First-principles data

Task: estimate the HSE06 result for Al replacing Ti in anatase TiO2 (#141) (charge 0, spin 1/2, about Cs symmetry, nucleus: Ti with 6 O at 1.84 to 2.07 Å, 2.07 Å from the atom with the most spin) (remark: a lower, rearranged state exists).
Answer: A_iso(⁴⁷Ti) 3.33 MHz, ⁴⁷Ti anisotropic hyperfine coupling b (A∥ = a + 2b) -0.21 MHz, C_Q(⁴⁷Ti) 18.6 MHz, asymmetry of the EFG tensor 0.07, Voronoi spin population of the atom -0.024 electrons and PAW-sphere s spin population of the atom -0.001 electrons